First-principles data

HfTaNbC3 in I4mm was studied in SevenNet-l3i5 (machine-learned potential), where its ΔH_f equals -0.74 eV atom⁻¹. Within DFT-LDA, monoclinic ordered In0.8Ga0.2As0.6Sb0.4 in Cm (remark: doubtful: it includes the strain energy of another functional's geometry) is found to have a ΔH_f of -0.16 eV atom⁻¹. tetragonal Ni2V9P4 in P4/mbm was studied in DFT (PBE), where its ΔH_f equals -0.61 eV atom⁻¹. orthorhombic TaGaLiP3 in Ama2 was studied in DFT (PBE) (remark: doubtful: it includes the strain energy of another functional's geometry), where its ΔH_f equals -0.32 eV atom⁻¹.